* MgInF6 (Fm-3m): r2SCAN meta-GGA mean atoms-in-molecules (AIM) charge on Mg 1.80 e, mean atoms-in-molecules (AIM) charge on In 2.26 e, mean atoms-in-molecules (AIM) charge on F -0.68 e